Simulation summary

| Formula | Space group | System | Method | Density of states within about 0.2 eV of the Fermi level [states/eV per atom] |
|---|---|---|---|---|
| Rh₅Sn | Cmmm | (010) facet, 5.8 Å film | DFT (LDA) | 1.572 |